Calculated properties

| Formula | Space group | System | Functional | Remark | Result |
|---|---|---|---|---|---|
| Mg4Rh7As6 | Im-3m | neutral Rh vacancy (4-fold site), 34-atom cell, from the pure elements | DFT-LDA | doubtful: it includes the strain energy of another functional's geometry | formation energy 1.53 eV |
| TaHfSe2Te2 | P2/m, No. 10 | atomically thin sheet, 2-layer slab | rMGGAC | doubtful | WF 4.74 eV |